PBEsol gives GaAl3As3Sb (R3m) a V/N of 24.4 A^3/atom. r2SCAN gives Ca2SbPO6 (Fm-3m) a calculated bandgap energy of 2.25 eV.